Calculated properties

| formula | space group | case | functional | remark | result |
|---|---|---|---|---|---|
| gaseous AlBr3(C2H4)⁺ | - | doublet, cation of: tribromo(ethylene)aluminium | ωB97X-D3(BJ) | - | net atomic charge of aluminum in the Hirshfeld scheme 0.43 e; algebraically smallest Hirshfeld charge of an individual bromine atom -0.07 e; maximum Br partial atomic charge (Hirshfeld) 0.12 e; Hirshfeld group charge of the ethene (C2H4) moiety 0.39 e; Hirshfeld spin on Al 0.01; lowest Hirshfeld spin population on a single Br atom 0.00 |
| tantalum monocarbide | Fm3̄m | Ag diffusion by exchange with a vacancy, replacing tantalum, paired with a vacancy on the Ta sublattice, rich limits from elemental solids or vacancy formation energy falling to zero, secondary compounds ignored | PBEsol on r²SCAN geometries | the same calculation in r2SCAN missed its lab check; diffusion in real samples may be far faster | activation energy for diffusion including vacancy formation in the tantalum-rich limit 7.89 eV; activation energy for diffusion including vacancy formation in the carbon-rich limit 7.46 eV |
| Mo(110) (clean surface) | - | S atom (bonded to 4 Mo of the surface) of reacted SF6 (split into S (on Mo) and 6 × F (on Mo)), adsorption density 0.89 nm⁻² | RPBE ΔSCF on r²SCAN+rVV10 geometries | not checked against measurements; other products may be lower | S 2p3/2 CLS relative to S coordinated to 6 F in an isolated SF₆ molecule, with the pre-adsorption surface work function added -13.48 eV |
| (CH₃)₃CNH₂ on Ni(111) | - | - | detailed balance with unit sticking on rev-vdW-DF2 | this method missed its lab check on binding energies | lg(k_des/s⁻¹) at T = 200 °C 4.8; lg(k_des/s⁻¹) at T = 300 °C 7.0; lg(k_des/s⁻¹) at T = 400 °C 8.4 |
| aqueous-phase Ge–H bond breaking by the HF₂⁻ ion in GeH(GeH₃)₂-H (a molecular model of germanium) | - | direct mechanism with no adduct intermediate, 4 additional explicit waters, etchant concentration 1 mol/L | PBE0-D3(BJ)/SMD//B3LYP-D4 | this method missed its lab check; the change with temperature is unreliable; ωB97M-V's barriers for Ge and SiGe are far above those from measured etch rates | log₁₀(k_TST/s⁻¹) per bond (80 °C, [etchant] = 1 M) -8.2 |
| non-crystalline Al₂O₃ with 7.2 surface OH groups per square nanometer | - | tricarbonyl(trimethylenemethane)ruthenium adsorbed on a full inhibitor layer of acetic acid (bound by AcOH + OH* → C2H3O2* + H2O; 5.4 per nm²), less one molecule per cell,, cell footprint 1.11 nm² | optB88-vdW//r²SCAN+rVV10 | not checked against measurements; one patch of a glass that a learned potential made; the reference layer relaxed to a lower form; the slab has a lower form | molecular E_ads, negative for exothermic adsorption -0.77 eV |
| dissociative ionization of gaseous TeO₂F₂ into TeOF₂ + O⁺ + 2 e⁻ by electron impact | - | - | B2GP-PLYP-D3(BJ)//ωB97X-D3(BJ) | not checked against measurements | 0 K thermochemical limit for the reaction 15.41 eV |
| 2H-molybdenum disulphide | - | interstitial Ru atom (Ruᵢ) | r²SCAN+rVV10 | this charge state isn't settled | ruthenium Bader net charge at a total defect charge of 0 0.45 e |
| bare W(110) slab | - | HfCl4 adsorbed on a full inhibitor layer of benzaldehyde (bound by benzaldehyde → C7H5O* + ½ H2; 2.0 per nm²), 1.48 nm² slab cell, gas phase at 10 Pa | transition-state theory on optB88-vdW//r²SCAN+rVV10 | not checked against measurements; the inhibitors move aside, over an unknown barrier; with estimated vibrations | log₁₀ of the equilibrium fractional surface coverage of the undissociated molecule at 250 °C, reactions excluded -2.3 |
| self-trapped holes (a peroxide at charge +2) in amorphous InGaZnO4 (cooled at 3 K/ps) | - | on atoms within a few Å of an O site at the top of the valence band, originally bonded to Zn at 1.89 Å, Zn at 1.94 Å, Zn at 1.99 Å, Zn at 2.10 Å | DD-PBE0 | a learned potential made the glass; not checked against measurements, and a related check on crystals missed; one site in one model | Ec − ε(2+/0) 1.85 eV; ε(2+/0) − Ev 1.58 eV |
| titanium | P6₃/mmc | Si solute | PBEsol on r²SCAN geometries | the same calculation in r2SCAN missed its lab check on differences between solutes | Q_vac (equilibrium, from the most stable site) 3.29 eV |
| reaction Ru(dmpd)* + O* → Ru* + CH3C(CH2)CHC(CH2)(CH3)O* on Ru(10-15) | - | dmpd: 2,4-dimethylpentadienyl | optB88-vdW//rev-vdW-DF2 | this method puts whole depositions too far uphill | reaction energy with each species adsorbed separately 1.60 eV |
| anatase TiO2 with 6 Sn for Ti in 8 formula units | - | one quasi-random cell, stress-free, space group C2/m | r²SCAN+rVV10 | not checked against measurements | average Ti bond length 1.969 Å; shortest Ti bond length 1.931 Å; ECN of Ti 6; largest Ti displacement magnitude u_max from ideal positions 0.07 Å; average Sn bond length 2.052 Å; shortest Sn bond length 2.015 Å |
| an adlayer of atomic C on N-terminated ε-TaN(10-11) | - | 1.12 nm² cell | rev-vdW-DF2 | - | WF at 0.9 per nm² 4.60 eV; adsorbate Bader charge, averaged over the adlayer, at 0.9 adsorbates/nm² -1.37 e; WF at 3.6 per nm² 5.54 eV; adsorbate Bader charge, averaged over the adlayer, at 3.6 adsorbates/nm² -1.33 e |
| zinc(II) selenide | F4̄3m | slip by 1/2[11̄0] on the (110) plane | PBEsol on r²SCAN geometries | not checked against measurements; the true top may lie between two points | unstable SFE with both in-plane and out-of-plane relaxation 782 mJ/m² |
| Si-O bond breaking by HF₂⁻(aq) in SiO₂ modeled as a SiF₃-OSiF₃ cluster | - | 3 extra explicit H2O, [etchant] = 1 M, associative pathway | PBE0-D3(BJ)/SMD//B3LYP-D4 | this method missed its lab check; rough, as its top isn't a saddle; a lower path may exist | ΔG‡ at 25 °C (maximum rise in G from the reactants or any prior minimum) 60.9 kJ/mol; log₁₀(k_TST/s⁻¹) per bond (25 °C, [etchant] = 1 M) 2.1 |
| five-coordinate site of ScF₃(100) | - | reaction Sc* + F* + Zn(C2H5)2(g) → Sc(C2H5)* + ZnF(C2H5)(g) at a top Sc atom (originally bonded to 5 F), simulation cell with a 1.62 nm² cross-section parallel to the surface | HSE06-D3(BJ)//r²SCAN+rVV10 | not checked against measurements | ligand-uptake reaction energy 1.67 eV |
| Co substituting for Si at the coincidence interface of Si-terminated CoSi2(111) with bcc Ta(110) | - | substituting on the most open Si site, one antisite atom per 1.22 nm², matched at 5:8 surface cells, rotated by 24.7°, Ta strained by 0.5% and -1.5% | DFT (r2SCAN) | not checked against measurements; an idealized interface, with no sites tried inside the Ta; the antisite atom relaxes over 1 Å off that site | ΔE_seg from a substitutional site in bulk CoSi₂ (negative = attractive) -0.87 eV |
| ε1-Cu3Ge | Pmmn | with the a axis shorter than b | TASK | not checked against measurements | ballistic conductance per unit area across the (111) plane 0.798 ×10¹⁵ S/m²; mean ballistic G/A, averaged over all planes 0.791 ×10¹⁵ S/m² |
| boron at the Σ5 [001](310) symmetrical tilt grain boundary in fcc iridium | - | solute coverage of 1.07 nm⁻² | RPBE | the same calculation in r2SCAN missed its lab check | solute segregation energy from its most stable site in bulk Ir to the most favourable segregation site (negative for exothermic segregation) -1.60 eV |
| the reaction Mo(NH2)I3* → Mo(NH)I3* + H* on Mo/N-terminated β-Mo2N(001) | - | - | RPBE//rev-vdW-DF2 | this method puts whole depositions too far uphill; the program warned about an electronic state; close to its periodic image, so may depend on the cell's size | reaction energy with each species adsorbed separately 0.01 eV |
| amorphous In-Ga-Zn oxide (In:Ga:Zn = 5:1:3) | - | In atom (bonded to 6 O at 2.12 to 2.38 Å), defect-free, quenched sample 3 | r²SCAN with semicore states | such values missed their lab check, which had only other elements; a learned potential made the glass | ¹¹⁵In C_Q -182 MHz |
| otherwise chlorine-terminated Si(001)-2×1 surface | - | reaction SiH3Cl(g) → SiH3* + Cl* (dissociative adsorption) at the two atoms of one dimer (bare Si and bare Si), calculated in a cell of 2.36 square nanometers | r²SCAN+rVV10 | - | length of the new Si-Si bond in the product 2.36 Å; d_Cl–Si (newly formed bond, final state) 2.06 Å |
| gaseous SiH2Et | - | name: ethyldihydridosilicon | binary-encounter-Bethe (BEB) theory on Hartree-Fock orbitals with an ωB97M-V threshold | not checked against measurements | total electron ionization cross section at 8 eV 0.0131 Å²; total electron ionization cross section at 10 eV 0.367 Å²; total electron ionization cross section at 12 eV 0.703 Å²; total electron ionization cross section at 15 eV 1.73 Å²; total electron ionization cross section at 20 eV 4.00 Å²; total electron ionization cross section at 30 eV 7.21 Å² |
| the reaction cyclo[C(CH2CH3)CH2CH2CH2CH]* → cyclo[C(CH2CH3)CH2CH2CHCH]* + H* on Al/Ir-terminated IrAl(110) | - | - | harmonic transition-state theory on r²SCAN+rVV10//rev-vdW-DF2 | the same calculation in rev-vdW-DF2 missed its lab check on barriers | log10(k1/s⁻¹), forward step, T = 200 °C 6.6; log10(k1/s⁻¹), forward step, T = 300 °C 7.8; log10(k1/s⁻¹), forward step, T = 400 °C 8.6; log10 kb (s⁻¹ per site, unit coverages) at 300 °C 4.3; log10 of the reaction probability per incident gas molecule at 300 °C 0.0 |
| water-induced Si–H scission in the Si model cluster Si(SiH₃)₂F-H under aqueous conditions | - | neat H₂O, associative path, 3 added explicit H₂O | ωB97M-V/SMD//B3LYP-D4 | this method missed its lab check; the change with temperature is unreliable | ΔG‡ at 80 °C (maximum rise in G from the reactants or any prior minimum) 84.3 kJ/mol; log10 k (Eyring, per bond, k in s⁻¹, 80 °C, pure water) 0.4; ΔG‡ at 160 °C (maximum rise in G from the reactants or any prior minimum) 96.9 kJ/mol; log10 k (Eyring, per bond, k in s⁻¹, 160 °C, pure water) 1.3 |
| methylated amorphous SiO₂ as a model for SiOCH, with 2.8 Si–CH₃ nm⁻² and 1.4 OH nm⁻² | - | MoCl5 adsorbed on a full inhibitor layer of acetic acid (bound by AcOH + OH* → C2H3O2* + H2O; 0.7 per nm²), 1.45 nm² slab cell, gas phase at 10 Pa | transition-state theory on rev-vdW-DF2//r²SCAN+rVV10 | not checked against measurements; one patch of a glass that a learned potential made; the slab may have a lower form; with estimated vibrations | log₁₀ of the equilibrium fractional surface coverage of the undissociated molecule at 400 °C, reactions excluded -10.2 |
| zinc-blende SiGe | F-43m | B on Ge's site next to P on Si's site, an ordered alloy, charge 0, atom: B with 1 P at 2.07 Å and 3 Si at 2.11 Å, part of the defect | PBEsol ΔSCF on r²SCAN geometries | such values missed their lab check, which had only other elements; one k-point can split like atoms by about 0.3 eV | ΔEB(B 1s) relative to B_Ge (q = -1) 0.84 eV |
| clean TiN(100) | - | reaction RuCp2 → C10H9Ru* + H* (by C-H scission, with the H going to the surface's N; RuCp2 = bis(cyclopentadienyl)ruthenium) at a full inhibitor layer of acetic acid (bound by AcOH → C2H3O2* + ½ H2; 5.6 per nm²), cell footprint 1.78 nm² | rev-vdW-DF2//r²SCAN+rVV10 | not checked against measurements; a product has no bond to the surface, and might desorb | ΔE_rxn (separated reactants → adsorbed products) 2.50 eV |
| 4H-silicon carbide | - | native Si interstitial (Siᵢ), 4H polytype, charge state +4, C_3v symmetry | HSE06 at r²SCAN's lattice | - | interatomic distance d_Si–C from the defect Si, averaged over 4 adjacent C atoms 1.823 Å |
| one Cu atom on freestanding single-layer h-BN with an isolated B monovacancy | - | - | rev-vdW-DF2 on r²SCAN+rVV10 geometries | the same calculation in r2SCAN+rVV10 missed its lab check | E_bind at the most favourable binding site, free-atom reference, positive when bound 6.13 eV; ETS (through-sheet penetration, free atom = 0) -5.61 eV; energy relative to an adatom on the pristine sheet at its deepest site -5.78 eV; energy at the through-sheet saddle point with respect to an adatom on the defect-free sheet -5.27 eV |
| rutile SnO2 | P42/mnm | F on O's site next to a vacancy of O, in the lowest form on its migration path | DFT (r2SCAN) | the pair may not be bound; a rival form or path lies close; not checked against measurements | min eig(Pij), elastic dipole tensor, q = +3, EF − E_VBM = 0 (positive for expansion) -12.7 eV; median eigenvalue of Pij for q = +3 and EF = Ev (positive = lattice expansion) 9.4 eV; largest eigenvalue of the defect force-dipole tensor at charge +3, with the Fermi level at the valence band edge (positive when the defect expands the lattice) 15.0 eV |